First-principles data

According to r²SCAN, VTiB3 (Cmcm, no. 63) has a bulk modulus B of 272 GPa.
According to r²SCAN, VGe (Cmcm, no. 63) has an intraband plasma frequency of 2.13 eV, a vF,rms of 2.58 ×10⁵ m/s, an electrical resistivity times electron MFP of 29.2 ×10⁻¹⁶ Ω m², a minimum plasma frequency of 0.99 eV, a ħω_p (max) of 3.20 eV and an electrical resistivity times electron mean free path (ρ·λ) for transport along the best axis of 13.1 ×10⁻¹⁶ Ω m².
According to r²SCAN+U+rVV10, FeTlRbCl5 (C2/c, no. 15) has a V/N of 30 Å³ per atom.
At the r²SCAN level, IrSnRhO6 (P42nm, no. 102) shows a bulk modulus B of 244 GPa.